Compound; Symmetry; Case; Theory; Remark; Result
Pd2Ni2AgIn5; P3m1; -; DFT-PBEsol; -; "mean density of states in a window of roughly ±0.2 eV centred on EF 0.421 states/eV per atom; modulus of rigidity (Hill average) 40.01 GPa; Hill-averaged Young's modulus 107.2 GPa; elastic stiffness constant C11 159.9 GPa; elastic stiffness constant C12 94.55 GPa; elastic stiffness constant C13 71.76 GPa"
Ca2Fe2Ge2N; C2/m, No. 12; (010) slab, 3.9 Å film; WC; -; mean density of states in a window of roughly ±0.2 eV centred on EF 0.603 states/eV per atom
HfAu2Al; P63/mmc, No. 194; -; DFT-HSE06; -; mean density of states in a window of roughly ±0.2 eV centred on EF 0.346 states/eV per atom
Nb2CN; Imm2, No. 44; (100) slab, 8.9 Å film; DFT-PBEsol; -; mean density of states in a window of roughly ±0.2 eV centred on EF 0.608 states/eV per atom
InAu2SnBi; C2/m, No. 12; -; DFT-HSE06; -; mean density of states in a window of roughly ±0.2 eV centred on EF 0.362 states/eV per atom
WMo2CrN4; P-6m2, No. 187; -; HSE03+SOC; -; mean density of states in a window of roughly ±0.2 eV centred on EF 0.416 states/eV per atom
BaZn2Sb2; P4/nmm, No. 129; (100) slab, 7.6 Å film; DFT-HSE06; -; mean density of states in a window of roughly ±0.2 eV centred on EF 0.419 states/eV per atom
MgSc2Ir; Fm-3m, No. 225; -; DFT-PBEsol; -; "mean density of states in a window of roughly ±0.2 eV centred on EF 0.804 states/eV per atom; average band velocity magnitude at EF 2.916 10⁵ m/s"
Zr2CoSi; Pmc21; -; DFT-r2SCAN; -; mean density of states in a window of roughly ±0.2 eV centred on EF 0.902 states/eV per atom
Y6AsN2S2; C2/m, No. 12; (110) slab, 15.9 Å film; DFT (LDA); -; mean density of states in a window of roughly ±0.2 eV centred on EF 0.479 states/eV per atom
SrPt4Ga2; P42/mnm, No. 136; (001) slab, 10.0 Å film; DFT-HSE06; doubtful; mean density of states in a window of roughly ±0.2 eV centred on EF 0.257 states/eV per atom
Hf6CuZn5; Immm, No. 71; (001) slab, 20.7 Å film; DFT-HSE06; -; mean density of states in a window of roughly ±0.2 eV centred on EF 0.491 states/eV per atom
CrRh; P4/mmm, No. 123; (110) slab, 9.2 Å film; DFT-HSE06; -; "mean density of states in a window of roughly ±0.2 eV centred on EF 0.512 states/eV per atom; near-EF spin polarization 64.31 %; largest local spin magnetic moment μ_spin 3.901 Bohr magnetons"
NiCu8; I4/mmm, No. 139; (001) slab, 3.6 Å film; DFT-HSE06; -; mean density of states in a window of roughly ±0.2 eV centred on EF 0.368 states/eV per atom
Ca9In4; I4/m, No. 87; (101) slab, 14.7 Å film; MS-B86bl; -; mean density of states in a window of roughly ±0.2 eV centred on EF 0.718 states/eV per atom
ScAuAg; P4/mmm; (110) surface, 5.0 Å film; DFT-r2SCAN; -; mean density of states in a window of roughly ±0.2 eV centred on EF 0.896 states/eV per atom
Mg3Ni2In2; R-3m, No. 166; (11-20) slab, 11.2 Å film; DFT-PBEsol; -; mean density of states in a window of roughly ±0.2 eV centred on EF 0.447 states/eV per atom
Ca6Pt5Ag; -; (010) film, about 7 Å thick ({110} on the underlying cubic axes), with Sr for the outermost Ca; DFT-HSE06; doubtful; mean density of states in a window of roughly ±0.2 eV centred on EF 0.200 states/eV per atom
Ra2PdO3; Immm, No. 71; (001) slab, 20.2 Å film; DFT-PBEsol; -; mean density of states in a window of roughly ±0.2 eV centred on EF 0.177 states/eV per atom
Au3Ag2In; P-6m2, No. 187; (11-20) slab, 7.4 Å film; DFT-r2SCAN; -; mean density of states in a window of roughly ±0.2 eV centred on EF 0.320 states/eV per atom
CaGa3Al; I4mm; (100) surface, 8.6 Å film; DFT-PBEsol; doubtful; mean density of states in a window of roughly ±0.2 eV centred on EF 0.389 states/eV per atom
ZrIr; Cmcm, No. 63; -; r2SCAN+SOC; -; mean density of states in a window of roughly ±0.2 eV centred on EF 0.368 states/eV per atom
BaCa; P4/nmm, No. 129; -; DFT (LDA); -; "mean density of states in a window of roughly ±0.2 eV centred on EF 1.074 states/eV per atom; average band velocity magnitude at EF 2.411 10⁵ m/s"
HfZr3N4; P4/mmm, No. 123; (110) slab, 11.4 Å film; mBEEF; doubtful; mean density of states in a window of roughly ±0.2 eV centred on EF 0.305 states/eV per atom
TiRhP; P-62m; -; MS-PBEl; -; mean density of states in a window of roughly ±0.2 eV centred on EF 0.488 states/eV per atom
BaNiCu2; R-3m, No. 166; (11-20) slab, 8.3 Å film; DFT-PBEsol; -; mean density of states in a window of roughly ±0.2 eV centred on EF 0.590 states/eV per atom
Mg6In2N; Fm-3m, No. 225; (111) slab, 15.3 Å film; DFT (LDA); -; mean density of states in a window of roughly ±0.2 eV centred on EF 0.405 states/eV per atom
Ni2GaSi; P4/mmm, No. 123; -; DFT-r2SCAN; -; "mean density of states in a window of roughly ±0.2 eV centred on EF 0.236 states/eV per atom; average band velocity magnitude at EF 8.094 10⁵ m/s"
L12 TiAl3; Pm-3m; -; DFT-PBEsol; -; "mean density of states in a window of roughly ±0.2 eV centred on EF 0.592 states/eV per atom; average band velocity magnitude at EF 5.206 10⁵ m/s"
Au2In; I4/mcm, No. 140; -; DFT-PBEsol; -; "mean density of states in a window of roughly ±0.2 eV centred on EF 0.287 states/eV per atom; modulus of rigidity (Hill average) 32.21 GPa; Hill-averaged Young's modulus 87.75 GPa; elastic stiffness constant C11 168.6 GPa; elastic stiffness constant C12 102.9 GPa; elastic stiffness constant C13 81.32 GPa"
Ti4VGe3; I4/mcm, No. 140; (100) slab, 9.9 Å film; DFT-r2SCAN; -; "mean density of states in a window of roughly ±0.2 eV centred on EF 0.639 states/eV per atom; near-EF spin polarization -0.82 %; largest local spin magnetic moment μ_spin 1.127 Bohr magnetons"
Mg3La3PdAu2; P-62m, No. 189; -; mTASK; -; mean density of states in a window of roughly ±0.2 eV centred on EF 0.754 states/eV per atom